Simulation summary

A neutral Hf-on-W antisite in HfWO4 in P4/mmm (24-atom cell) was studied in GGA-PBE, where its average nearest-neighbor outward relaxation at the defect site equals 0.034 Å and its largest displacement magnitude among host-lattice atoms equals 0.045 Å. The neutral V_Sr defect in SrSiN2 in P2_1/c, #14 (32 atoms per supercell) was studied in GGA-PBEsol, where its average nearest-neighbor outward relaxation at the defect site equals 0.120 Å and its largest displacement magnitude among host-lattice atoms equals 0.333 Å.